Simulation summary

When Pt3Ni4 (space group C2/m) is calculated with PBEsol, the density of states within about 0.2 eV of the Fermi level is 1.492 states/eV per atom, the spin polarisation near the Fermi level is -54.91 % and the largest spin moment on one atom is 0.691 μB.
When alpha-Bi2SeO5 (space group Aem2) (+3.6% shear strain between [001] and [100]) is calculated with vdW-DF-cx, the calculated band gap is 2.84 eV.
We ran BEEF-vdW on FeCo3Ni3 (space group R3m) (remark: doubtful: it includes the strain energy of another functional's geometry) and found that its formation energy is 0.02 eV per atom.
When MgZn4Se2Te3 (space group R3m) (under uniaxial strain of -2% in the [11-20] direction) is calculated with r²SCAN, the electron effective mass is 0.14 electron masses.
We ran PET-OMat-S (machine-learned potential) on Ru6Rh4CuNi (space group P3m1) and found that its bulk modulus is 248 GPa.
We ran HSE06 on Rb2TeCl4Br2 (space group I4/mmm) and found that its lattice constant a is 7.510 Å, its lattice constant c is 10.66 Å, its density is 3.314 g/cm³, its mean distance to the nearest neighbour is 2.841 Å, its shortest distance from Te to its first shell of neighbours is 2.533 Å and its longest distance from Te to its first shell of neighbours is 2.697 Å.
When V5OsSi2 (space group P-4m2) is calculated with r²SCAN, the density is 8.164 g/cm³, the mean distance to the nearest neighbour is 2.395 Å, the lattice constant a is 4.635 Å, the lattice constant c is 4.743 Å and the mean distance from the Os site to its 14 nearest neighbours is 2.718 Å.
When Ag12Al5Ga (space group P-62m) is calculated with LDA (remark: doubtful: it includes the strain energy of another functional's geometry), the formation energy is -0.12 eV per atom.
We ran PBEsol on Li3TaSe4 (space group I-42m) and found that its formation energy is -0.95 eV per atom.
We ran r²SCAN on SnGe3Se3Te (space group Amm2) (remark: doubtful) and found that its electron effective mass is 0.23 electron masses.
When Ag2ZnSiSSe3 (space group Cm) (ε_biax = +2.4% in the (001) plane, all other strains zero) is calculated with r²SCAN, the energy relative to the unstrained cell is 9.859 meV/atom and the mean in-plane stress, positive in tension is 2.772 GPa.
We ran PBEsol on Ta4ZnSnC2 (space group P-6m2) (using the Ta4ZnGaC2 cell parameters) and found that its calculated band gap is 0.00 eV.